First-principles data

Within PBEsol, Hf2ZrN4 (Fd-3m, no. 227) is found to have an electron effective mass of 0.25 m_e.
Al substituting for Sn (site 2 of 2) in Ti2Sn2S7Se (P3m1) (1 in 6) was studied in PBE+D3(BJ), where its substitution energy equals -0.9 eV.
Sr4Zr3TiO12 (Im-3m, no. 229) was studied in rigid-ion Morse (force field) (remark: doubtful: the cell and its end members may not have kept one structure), where its energy of mixing from SrTiO3 and SrZrO3 in the Pm-3m structure equals 9.324 meV/atom.
Within PBEsol, the (100) face of NdMn2Si2 (I4/mmm, no. 139) (3.9 Å slab) is found to have a density of states within about 0.2 eV of the Fermi level of 1.523 states/eV per atom, a spin polarisation near the Fermi level of 42.14 % and a largest spin moment on one atom of 3.064 μB.